Simulation summary

crystal & space group & case & method & result \\
\hline
orthorhombic Y3C (013) surface & Immm, no. 71 & a half-occupied layer of Y termination above Y and C & r2SCAN+rVV10 & half the trace of the surface stress tensor (tensile positive) 0.7 N/m \\
tetragonal MgGa2GeN4 (110) surface & I-42m, no. 121 & MgGeN2 termination above N, from the bulk band edges & r²SCAN & electron affinity 2.93 eV \\
C6H4Cl2N2NiO & P2/c & - & HSE & calculated electronic band gap of a single layer 2.03 eV \\
Ge0.933Ru0.067Te & R3m & random alloy & r2SCAN+rVV10 & formation enthalpy -0.01 eV per atom \\